First-principles data

At the RPBE//rev-vdW-DF2 level, the reaction cyclo[C(CH2CH3)(SiCl2)CHCHCHCH]* → cyclo[C(CH2CH3)(SiCl)CHCHCHCH]* + Cl* on Ni-terminated δ-Ni2Si(100) (axes b < a < c) shows an energy barrier for the surface reaction from the adsorbed initial state of 0.29 eV.

At the CCSD(T)//ωB97X-D3(BJ) level, H⁻ production by DEA to gas-phase In(O)H with InO as the neutral fragment (remark: not checked against measurements) shows a thermodynamic threshold energy at 0 K of 1.86 eV.

At the LAK on r2SCAN geometries level, a Ga atom (neighbours O at 1.78, 1.89 and 1.92 Å; nearest metal Ga at 2.97 Å; 1.65 Å from the defect) with the most spin in its sphere at an O vacancy (charge +1; the missing O was bonded to 4 Ga; nearest metals Ga at 1.7 Å, Ga at 2.1 Å, Ga at 2.2 Å, Ga at 2.3 Å and Ga at 3.3 Å) in a-Ga₂O₃ (remark: not checked against measurements; a learned potential made the glass; the isotropic part lacks core polarization; this form is never the stable one in HSE06) shows an A_iso(⁶⁹Ga) of 2861 MHz, a principal value of A(⁶⁹Ga) with the smallest magnitude of 2779 MHz, an intermediate-magnitude ⁶⁹Ga A-tensor principal component of 2780 MHz and a ⁶⁹Ga hyperfine principal value (largest in magnitude) of 3024 MHz.

At the r2SCAN ΔSCF on r2SCAN+rVV10 geometries level, a surface Zr atom (bonded to 6 O, and to N of the adsorbate; 1.1 Å below the adsorbate-free surface's top heavy atom) beside intact adsorbed aniline on bare monoclinic ZrO2(-111) (coverage 0.75 per nm²) (remark: its lab check passed, but had no case like this; its calibration, in a metal, may not carry over; less sure for a transition metal in a compound) shows a Zr 3d5/2 BE (vs. E_vac of the adsorbate-free surface, one-point calibration to experiment) of 186.82 eV.

At the HSE06 level, an O atom (bonded to 3 Al at 1.79 to 1.91 Å; 1.1 Å into the amorphous Al2O3 from the SiO2/Al2O3 interface nearest the channel's lower face) in a stack of Al2O3/SiO2 on Si(001) (remark: one small model of the interface) shows a ground-state intrinsic atomic orbital (IAO) charge on the oxygen atom of -0.90 e.

At the r2SCAN level, an O atom (bonded to 2 In and 2 Zn; 2.83 Å from the defect) at an O vacancy (charge 0; the missing O was bonded to 1 In, 1 Ga and 2 Zn; nearest metals Ga at 1.8 Å, In at 2.3 Å, Zn at 2.5 Å, Zn at 2.5 Å and Zn at 3.2 Å) in a-InGaZnO₄ (remark: such values missed their lab check; a learned potential made the glass) shows a ¹⁷O C_Q of -1.07 MHz and a η (EFG) of 0.43.

According to HSE06, a Cu interstitial defect (Cuᵢ) in alpha-aluminium oxide (charge 0, spin 1/2, about C1 symmetry, nucleus: O with 4 Al at 1.80 to 2.21 Å and 1 Cu at 2.22 Å, 2.21 Å from the atom with the most spin) (remark: this charge is never the stable one) has an isotropic ¹⁷O HFCC of -179 MHz, a ¹⁷O anisotropic hfi parameter (A∥ − a)/2 of -15.3 MHz, a ¹⁷O NQCC of 2.24 MHz, a quadrupole asymmetry parameter of 0.63, a Voronoi atomic spin population ρ of 0.107 electrons and an integrated s spin density inside the atomic PAW sphere of 0.019 electrons.

At the r2SCAN+rVV10 level, one CO2 molecule in densified amorphous SiO2 (at one cell's bottleneck, in a ring of 8 Si and 8 O atoms, centred 1.85 Å from the nearest atom of the undisturbed glass, closest contact C to O 2.39 Å, at the transition state) (remark: the glass is a bond-switching model) shows an overall charge on the molecule by Bader partitioning of -0.05 e, a bond length (maximum over the molecule's bonds) of 1.168 Å, a max. glass-atom displacement of 0.67 Å and a strain energy of the glass network of 1.17 eV.

According to r2SCAN-D4/SMD//B3LYP-D4, the Si–N bond-breaking reaction between HF₂⁻ and a cluster mimicking silicon nitride (Si(NH₂)₂(OH)-NH₂) under aqueous conditions (associative attack at 1 molar etchant, with 3 more water molecules included explicitly) (remark: this method missed its lab check; the change with temperature is unreliable; ωB97M-V's Si-N barriers are far below those from measured etch rates) has a log₁₀(k_TST/s⁻¹) per bond (80 °C, [etchant] = 1 M) of 7.4.

According to HSE06, an Ir interstitial defect (Irᵢ) in 4H-carborundum (μ_tot(q = +1) = 0 μB, μ_tot(q = 0) = 1 μB) has a transition level ε(+/0) measured from the VBM of 1.79 eV and a donor ionization energy (+/0) of 1.35 eV.

According to r2SCAN+rVV10//rev-vdW-DF2, an adlayer of atomic Ir on Si-terminated IrSi(011) (axes b < a < c) (1.57 nm² cell) (remark: not checked against measurements; the surface itself rearranges; lies above a mixture of thinner and denser layers in rev-vdW-DF2) has an adlayer formation energy per adsorbate at 2.5/nm², with bulk Ir as the reference state of 1.15 eV, an adlayer formation energy per adsorbate at 5.1/nm², with bulk Ir as the reference state of 1.05 eV and an adlayer formation energy per adsorbate at 7.6/nm², with bulk Ir as the reference state of 0.94 eV.

According to B2GP-PLYP-D3(BJ)//ωB97X-D3(BJ), the gas-phase dissociative electron attachment e⁻ + La(SiH3)Cl2 → LaCl2⁻ + SiH3 (remark: not checked against measurements) has a thermodynamic threshold energy at 0 K of 1.05 eV.